crystal  case  theory  remark  result
an extra N atom in amorphous W2C  mean over cells, without zero-point energy  r²SCAN  not checked against measurements; the chain of hops may not join up in DFT; for H in metallic glasses such barriers are mostly above the measured ones; a learned potential made the glass  activation energy of permeation (per atom, from N2 gas) 1.52 eV
one additional Ar atom incorporated in an amorphous TiN matrix  averaged over supercells, no ZPE correction  r²SCAN  not checked against measurements; leaves out a cell with no converged saddle; for H in metallic glasses such barriers are mostly above the measured ones; a learned potential made the glass  activation energy of permeation (per atom, from Ar gas) 7.55 eV